Simulation summary

crystal & space group & functional & remark & enthalpy of formation [eV atom⁻¹] \\
\hline
AgYSi & P6̄m2 & r2SCAN & - & -0.56 \\
Mo₉VTi₂ & Immm & r2SCAN & - & -0.11 \\
InCuTiMg & P4mm & PET-OMat-S (machine-learned potential) & - & -0.11 \\
AlInAsBi & Pmm2 & r2SCAN & - & -0.21 \\
Ti₃GeN₂ & P6₃/mmc & r2SCAN+SOC & - & -1.51 \\
Cu₆AlRh & P4/mmm & PBEsol & - & -0.09 \\
YNaAs₂O₇ & C2 & mBEEF & - & -2.27 \\
ScTaO4 & I-4m2 & PBEsol & - & -3.27 \\
PdCoMn₄V₆ & I4/mmm & BLYP & doubtful: it includes the strain energy of another functional's geometry & -0.12 \\
Ba2LaLuPd4P4 & C2/m & r2SCAN & - & -1.24 \\
CdYCsI₆ & P312 & vdW-DF3-opt2 & doubtful: it relaxed to a cell whose proportions differ from the given one's by over 8% & -1.46 \\
Pt2AuAl & P4/mmm & r2SCAN & - & -0.58 \\
ordered InSb₀.₇₅P₀.₂₅ & Cm & BEEF-vdW & - & -0.09 \\
ZnPSe₃ & R3̄ & r2SCAN+rVV10 & - & -0.38 \\
Zn₂CuZr₃ & P4/mmm & r2SCAN & - & -0.24 \\
RhAuAg4 & Pmmm & SevenNet-0 (machine-learned potential) & - & 0.11 \\
SnAlW₃Nb₃ & R3 & optB86b-vdW & - & -0.05 \\
SnHf₂Se₄Te₂ & C2/m & optPBE-vdW & - & -0.82 \\
Ga₃ZnTi₃Ge₂ & P6̄2m & OFR2 & doubtful: it includes the strain energy of another functional's geometry & -0.26 \\
Cs2AuCl & Cmcm & AM05 & doubtful: it includes the strain energy of another functional's geometry & -1.05 \\
Al₃CuSc₃Si₂ & P6̄2m & r2SCAN & - & -0.68 \\
Ga2AlAsSe3 & Cm & r2SCAN & - & -0.72 \\
AuSb & I4/mmm & PBEsol & - & -0.02 \\
GaMn₂Y₂ & Cmmm & HSE06 & - & 0.66 \\